Calculated properties

When RbAgPu2Br8 (space group P2/m, No. 10) is calculated with DFT-HSE06, the calculated minimum vertical gap between the valence and conduction bands is 3.07 eV.
When C8H10Br2N6Zn (space group P-1, No. 2) is calculated with DFT-HSE06, the calculated minimum vertical gap between the valence and conduction bands is 3.82 eV and the calculated energy gap including spin-orbit interaction is 3.80 eV.